DFT results

We ran DFT-HSE06 on Pb3GeSi10 (space group R3m) (on the lattice of Sn3GeSi10) and found that its density of states within about 0.4 eV of the Fermi level is 0.074 states/eV per atom.
When CGe2Pb2Si3 (space group C2) is calculated with HLE17, the density of states within about 0.4 eV of the Fermi level is 0.080 states/eV per atom.